Calculated properties

monoclinic Sr4Te2Br3Cl (space group Cm) / HSE06+D3(BJ) (remark: doubtful) / direction-averaged hole mass mh (harmonic mean) 0.719 m_0